First-principles data

compound  symmetry  functional  result
Lu2S3  R-3c  DD-r2SCANH with spin-orbit coupling  DD-r²SCANH Eg(min. direct) − Eg(fundamental) 0.35 eV
Li2Be2AsP  P4/nmm, No. 129  r2SCAN meta-GGA  V/N 13.7 Å³/atom
Al6As4O15  P-1, No. 2  r2SCAN meta-GGA  shear modulus 38 GPa; modulus of elasticity 97 GPa
VO(PO4)  Imm2  r2SCAN meta-GGA  shear modulus 44 GPa; modulus of elasticity 106 GPa